Task: estimate the rev-vdW-DF2 result for the band of the O-H stretch of weakly hydrogen-bonded OH bonded to Si (the lower in wavenumber of 2 such; one mode per cell) at the reacting site before the step O-H* + SiH2I2 → O-SiH2I* + HI on α-cristobalite SiO2(101) with 4.9 single silanols per nm² (1.6 nm² cell) (remark: such values missed their lab check in r2SCAN+rVV10).
Answer: vibrational frequency in the harmonic approximation 3540 cm-1